Calculated properties

harmonic transition-state theory on r²SCAN+rVV10//rev-vdW-DF2 run on the reaction Rh(Me-amd)(CO)2* → Rh(Me-amd)(CO)* + CO* on Rh(111) precovered with 6.4 CH3 per nm², 1.57 nm² cell, Me-amd: N,N'-dimethylacetamidinate (remark: the same calculation in rev-vdW-DF2 missed its lab check on clean surfaces' barriers; the saddle has no imaginary mode on a rigid slab; the slab's lower magnetic state isn't used; may be too fast, as any rise to the separated fragments isn't counted) finished: log10 of the forward rate constant in s⁻¹ (200 °C) = 11.4, log10 of the forward rate constant in s⁻¹ (300 °C) = 11.7, log10 of the forward rate constant in s⁻¹ (400 °C) = 11.9
harmonic transition-state theory on rev-vdW-DF2 run on reaction Me-amd* → CH3NC(CH3)NCH2* + H* on Ni/Si-terminated NiSi(010) (axes b < a < c), Me-amd: N,N'-dimethylacetamidinate (remark: this method missed its lab check on barriers; the barrier may be too low, as DFT didn't follow the whole path) finished: log10 of the forward rate constant in s⁻¹ (200 °C) = 1.9, log10 of the forward rate constant in s⁻¹ (300 °C) = 3.7, log10 of the forward rate constant in s⁻¹ (400 °C) = 5.0, log10 of the backward rate constant in s⁻¹ (300 °C, per site at unit coverages) = 0.1